Simulation summary

F on O's site in amorphous Ga-Zn oxide (Ga:Zn = 5:1) was studied in HISS (remark: a learned potential made the glass; not checked against measurements; the sites that gave a value needn't be typical), where its standard deviation over sites of the reaction energy of filling the O vacancy (from ½F2, charge 0 when empty and +1 when filled, Fermi level at the conduction band minimum) equals 0.59 eV and its standard deviation over sites of the reaction energy of filling the O vacancy (from ½F2, charge +2 when empty and +1 when filled, Fermi level at the conduction band minimum) equals 0.55 eV.